Computed values

crystal; symmetry; system; method; net spin on all the In atoms [electrons]; net spin on all the O atoms [electrons]; net spin on all the Tc atoms [electrons]
bixbyite diindium trioxide; No. 206; technetium-on-indium substitution (TcIn), net charge +1, electron spin 3/2, host In site with 6 bonds to O averaging 2.18 Å, symmetry close to S₆; r²SCAN on HSE06 geometries; 0.09; 0.51; 2.41